Q: What does rev-vdW-DF2//r2SCAN+rVV10 give for the removal of one surface atom as H2O(g) on rearranged fluorinated (0001) surface of hexagonal La2O3, with F, after uptake of 3.3 HF per nm² (1.20 nm² cell) (remark: not checked against measurements; a rebuilt layer, which a real surface needn't reach; an upper bound)?
A: The lowest removal energy found among the sites, with any ligands supplied by the surface is 1.25 eV.

Q: What does rev-vdW-DF2//r2SCAN+rVV10 give for the reaction O-SiH2(NHtBu)* + MeOH → O-SiH2(OMe)* + tBuNH2 (co-reactant's ligand exchange; following O-H* + SiH2(NHtBu)2 → O-SiH2(NHtBu)* + tBuNH2; the grafted Si is bonded to one O of the surface) on (101)-oriented alpha-cristobalite SiO2 with a silanol number of 4.9 OH/nm2 (all single silanols) (1.63 nm² cell) (remark: not checked against measurements)?
A: The binding energy of the reactant to the surface (negative if bound) is -0.81 eV, the E_rxn (non-interacting reactants to non-interacting products) is -0.11 eV and the reaction energy from separated reactants to separated products at the most favorable site found is -0.24 eV.

Task: estimate the HSE06 on r2SCAN+rVV10 geometries result for a CuInP2S6-type monolayer of CuGaP2S6 (relaxed from a polar start, dipole pointing up) (remark: not checked against measurements; another form is lower than the polar one).
Answer: valence-band maximum (VBM) at K vs. vacuum above the slab -6.474 eV and Γ-point CB edge position vs. top vacuum level -3.819 eV

Task: estimate the PBEsol on HSE06 geometries result for a Pt(Si)-Se(Si) pair in Si (charge +1, spin 1/2, about C1 symmetry, nucleus: Si with 4 Si at 2.35 to 2.36 Å, 3.87 Å from the atom with the most spin) (remark: sensitive to the k-mesh; rough, as it's sensitive to the k-mesh; the isotropic part lacks core polarization).
Answer: ²⁹Si Fermi contact term -17.1 MHz and anisotropic ²⁹Si hyperfine constant b (A∥ = a + 2b) -3.05 MHz

Task: estimate the HSE06 on r2SCAN geometries result for an O atom (bonded to 3 In and 1 Zn; 2.55 Å from the defect) at an O vacancy holding one H (charge +1; as H on metal; the missing O was bonded to 2 In and 1 Ga; nearest metals In at 1.9 Å, In at 2.1 Å, Ga at 2.7 Å, Ga at 3.1 Å and Ga at 3.4 Å) in amorphous phase of In-Ga-Zn-O with 3:2:1 cation stoichiometry (remark: such values missed their lab check; a learned potential made the glass; the sign means little, as η is near 1).
Answer: oxygen-17 quadrupolar coupling C_Q 2.18 MHz

Task: estimate the ωB97M-V without VV10//ωB97X-D3(BJ) result for gaseous Hf(allyl)(NMe2)3 (name: (allyl)tris(dimethylamido)hafnium) (remark: not checked against measurements).
Answer: static isotropic electronic polarizability α_iso 27.5 Å3

Task: estimate the HSE06 on r2SCAN geometries result for an In atom (neighbours O at 2.10, 2.19, 2.20 and 2.51 Å; nearest metal Zn at 2.97 Å; 2.39 Å from the defect) with the most spin in its sphere at an O vacancy holding one H (charge 0; as H on metal; the missing O was bonded to 1 In and 2 Ga; nearest metals Ga at 1.8 Å, Ga at 2.0 Å, In at 2.4 Å, Zn at 3.3 Å and In at 3.6 Å) in amorphous phase of In-Ga-Zn-O with 1:3:2 cation stoichiometry (remark: a learned potential made the glass; this form is never the stable one in HSE06).
Answer: l = 0 component of the spin population in the atom's PAW augmentation sphere 0.233 electrons, p spin population ρp inside the atom's PAW sphere 0.073 electrons and d-projected spin population within the atomic PAW sphere 0.009 electrons

Task: estimate the DD-PBE0 on HSE06 geometries result for a La(Hf)-Li(i) pair in monoclinic HfO2 in P2_1/c, no. 14 (charge +1, spin 1/2, about C1 symmetry, nucleus: Hf with 7 O at 2.03 to 2.73 Å and 1 Li at 2.58 Å, 2.73 Å from the atom with the most spin).
Answer: ∫(ρ↑ − ρ↓) dV over the atom's Voronoi cell -0.011 electrons

Task: estimate the TASK on r2SCAN geometries result for cubic ZnS (F-43m) with In on 1.56% of the Zn sites (4.0×10²⁰ cm⁻³) (periodic array of neutral dopants, at the undoped r2SCAN lattice, no spin-orbit coupling) (remark: not checked against measurements).
Answer: impurity scattering potential for electrons (rms matrix element times cell volume) at q = 0.51 Å⁻¹ and 0.81 eV from the conduction band edge 72 eV Å³

Q: What does rev-vdW-DF2 give for the Mn_4 cluster on the clean wurtzite ZnO(10-10) surface (lowest form found, unreacted with the surface) (remark: the same calculation in r2SCAN+rVV10 missed its lab check; rests on an intact structure that is metastable against reacting with the surface)?
A: The E_bind per atom, free-atom reference (positive = stable) is 2.50 eV and the reaction energy for dissociation into adsorbed fragments of 2 and 2 atoms is -0.29 eV.

Task: estimate the r2SCAN on r2SCAN+rVV10 geometries result for a Cl atom (in ClSi; bonded to Si) of reacted Si2Cl6 (split into Cl3Si (on Pd), 2 × Cl (on Pd) and ClSi (on Pd)) on bare Pd(111) slab (coverage 0.95 per nm²) (remark: other products may be lower).
Answer: net Bader charge of the chlorine atom in the ground state -0.71 e, Q_Bader of Cl (final state, incl. core-hole charge) -0.05 e and extra electrons in the adsorbate's Bader volumes with the core hole relative to the ground state (overestimate of charge transfer) 0.98

Q: What does DD-PBE0 on HSE06 geometries give for an O(P)-V(Ga) pair in GaP (gallium phosphide) (charge 0, spin 1, about C3v symmetry, nucleus: P with 4 Ga at 2.36 to 2.37 Å, 3.91 Å from the atom with the most spin, mean of 3 alike) (remark: the isotropic part lacks core polarization)?
A: The ³¹P isotropic hyperfine interaction a_iso is 9.75 MHz and the anisotropic part of the ³¹P hyperfine tensor, (A∥ − a_iso)/2 is 6.88 MHz.

Q: What does r2SCAN give for a S(C)-C(i) pair in 4H-CSi (4H polytype, charge +1, C1 symmetry, local vibrational mode: the highest of 2 found about its light atoms, mainly a stretch of C-C)?
A: The harmonic wavenumber is 1398 1/cm, the ω_harm (¹²C → ¹³C at the defect's C) is 1365 1/cm and the wavenumber ν̃ in the harmonic approximation (C-13 replacing one C-12 atom 1.42 Å away from the defect's C) is 1381 1/cm.

Task: estimate the r2SCAN result for an O atom (bonded to 2 In and 1 Ga; 3.31 Å from the defect) at two interstitial H from a split H2 (charge 0; as one H on metal and a hydroxyl; the metals nearest to either H are In at 1.8 Å, Ga at 2.3 Å, In at 2.7 Å, In at 2.7 Å and In at 2.8 Å) in amorphous In-Ga oxide (In:Ga = 1:1) (remark: such values missed their lab check; a learned potential made the glass).
Answer: oxygen-17 quadrupolar coupling C_Q 7.27 MHz and EFG asymmetry parameter η 0.25

Task: estimate the ωB97X-D3(BJ) result for the gas-phase protolysis W(CH3)5(NH2) + NH3 → W(CH3)4(NH2)2 + CH4.
Answer: d(W–N) of the new bond in the first product 1.97 Å, Mayer bond order (MBO) of the newly formed W–N bond in the first product 1.25, Hirshfeld partial charge on the W atom of the first product 0.66 e, length of the new hydrogen–carbon bond in the second reaction product 1.10 Å and H–C Mayer bond order in the second product (new bond) 1.00

Task: estimate the rev-vdW-DF2 result for the band of the O-H stretch of OH bonded to Ga and In (2 modes per cell) at the reacting site before the step O-H* + O-AlCl2* → (O)2AlCl* + HCl (earlier: AlCl3 monomer binds at O-H and loses Cl as HCl) on a-InGaZnO4 surface at a coverage of 6.9 OH/nm² (1.2 nm² cell) (remark: one small patch, and a learned potential made the glass; other bonds also changed, which the equation doesn't show).
Answer: average interatomic distance in the bonds that stretch 0.977 Å